r2SCAN with HSE06 band edges predicts that a Nb3Ir/AlP(001) Schottky contact (remark: this method failed its lab check) has an electron barrier height of 0.49 eV and a hole barrier height of 1.77 eV.

r2SCAN+rVV10 predicts that the interface between Ni(111) and SrMoO4(001) has an interfacial separation of 1.66 Å.

HSE06 gives Se_As at the Au(001)/GaAs(001) interface (1.56×10¹⁴ per cm²) (remark: a lone dopant may differ; an idealized interface; the same calculation in r2SCAN failed its lab check on Si and Ge) an n-type SBH of 0.49 eV and a valence-band Schottky barrier of 0.86 eV.

r2SCAN+rVV10 gives the interface between Fe(110) and ZnO(11−20) an interfacial separation of 1.45 Å.

r2SCAN+rVV10 gives the interface between Na(110) and Ta-terminated Ta2AlC(0001) a work of separation (WoS) of 1.58 J/m2, a work of adhesion (lesser of the work of separation and twice the metal surface energy) of 0.53 J/m2, a Young–Dupré contact angle of 0 degrees and an interfacial separation of 2.87 Å.

HSE06 gives Hf in place of Ni at the interface of NiSi0.5Ge0.5(10-1) on Si0.5Ge0.5(111) (1.88×10¹⁴ per cm²) (remark: another sort of site lies lower; a lone dopant may differ; an idealized interface; the same calculation in r2SCAN failed its lab check) an energy at the Ni site in the second atomic layer of NiSi0.5Ge0.5 relative to the main interface site of 0.00 eV and a ΔE (substituting for Ni in bulk NiSi0.5Ge0.5, relative to the main interface site) of 1.67 eV.

r2SCAN+rVV10 predicts that cubic Cu3Au(111) grown on orthorhombic AlGaN2(010) [wurtzite (10-10)] has a minimum interfacial distance of 2.02 Å and a dipole-induced potential shift at the interface of 0.33 eV.

r2SCAN+rVV10 predicts that Be(0001) on Cu2O(111) (cuprite structure) (remark: this method failed its lab check) has a work of separation (WoS) of 2.84 J/m2, a work of adhesion (lesser of the work of separation and twice the metal surface energy) of 2.84 J/m2 and a Young–Dupré contact angle of 65 degrees.

r2SCAN+rVV10 gives FeB-type TiB(101) grown on orthorhombic Rb2S3(110) a minimum interfacial distance of 2.01 Å and a dipole-induced potential shift at the interface of 0.15 eV.

r2SCAN+rVV10 predicts that tetragonal ZnGa2Te4(100) grown on tetragonal ThOSe(001) has a work of interfacial separation of 0.25 J/m2, a minimum interfacial distance of 3.49 Å and a dipole-induced potential shift at the interface of -0.60 eV.

r2SCAN+rVV10 with HSE06 band edges predicts that the interface between Mo(110) and LiYF4(112) has an electron barrier height of 3.84 eV.

a dielectric-dependent hybrid + SOC gives the SrTi0.25Ge0.75O3/La0.5Y0.5ScO3 heterojunction, coherently strained to (001)-oriented SrTiO3 an Ev(SrTi0.25Ge0.75O3) - Ev(La0.5Y0.5ScO3) of 0.012 eV, a computed bandgap of SrTi0.25Ge0.75O3 of 4.123 eV and a computed bandgap of La0.5Y0.5ScO3 of 6.366 eV.

r2SCAN with HSE06 band edges predicts that crystalline Nb3Mo on amorphous HfO2 with 7 O/nm² between them (remark: a learned potential made the glass; doubtful) has a hole barrier height of 3.978 eV.

r2SCAN+rVV10 predicts that hexagonal Hf(0001) grown on tetragonal BaCu2O2(100) has a minimum interfacial distance of 1.98 Å and a dipole-induced potential shift at the interface of 2.43 eV.

r2SCAN gives a MoPt2Si3/CdS(0001) Schottky contact a specific interface energy γi of 0.92 J/m2.

r2SCAN+rVV10 predicts that orthorhombic CuSe2(101) grown on cubic Ge(100) has a minimum interfacial distance of 2.42 Å and a dipole-induced potential shift at the interface of 0.97 eV.

r2SCAN+rVV10 with HSE06 band edges predicts that NaCl-type InTe(110) deposited on rhombohedral GeTe(11-20) (remark: this method failed a lab check: a barrier's change between two metals on one substrate) has an electron barrier height of 0.48 eV.

r2SCAN gives an Ir/AlGaAs2(001) Schottky contact a specific interface energy γi of 0.77 J/m2.

r2SCAN+rVV10 predicts that cubic Rb2O(110) grown on cubic GaP(110) has a work of interfacial separation of 0.93 J/m2, a minimum interfacial distance of 1.79 Å and a dipole-induced potential shift at the interface of -1.95 eV.

r2SCAN+rVV10 gives fcc Cu(100) grown on orthorhombic SrBi2Ta2O9(100) a minimum interfacial distance of 1.92 Å and a dipole-induced potential shift at the interface of -1.01 eV.

r2SCAN+rVV10 gives trigonal Sb2Te(0001) grown on cubic LaB6(111) a work of interfacial separation of 0.58 J/m2, a minimum interfacial distance of 2.37 Å and a contact potential difference of 0.74 eV.

r2SCAN+rVV10 with HSE06 band edges predicts that the interface between Bi(0001) and YTaO4(−111) has an electron barrier height of 1.76 eV.

r2SCAN gives substitutional Sn on the Al, Ga or In site at the In0.5Al0.5As/In0.5Ga0.5As(001) heterointerface (0.72×10¹⁴ per cm²) an E(solute at interface) − E(solute in bulk In0.5Ga0.5As) of 0.06 eV and an E(solute at interface) − E(solute in bulk In0.5Al0.5As) of -0.16 eV.

r2SCAN gives substitutional Ti on the Co site at the CoSi2(001)/Si(001) interface (7-fold model) (0.84×10¹⁴ per cm²) (remark: another sort of site lies lower; an idealized interface; this method failed its lab check) a change in n-type Schottky barrier height (doped − undoped) of -0.01 eV.